crystal  case  method  remark  (+3/+2) charge transition level above the a-In₂O₃ VBM [eV]
O-deficient site (V_O) with added Cl close to the a-HfO₂/a-In₂O₃ interface  2.0 Å deep in a-HfO₂, measured from interface 1  DFT-HSE06  one site in one model; a metastable level; includes a wider rearrangement of the stack; this method missed its lab check  1.92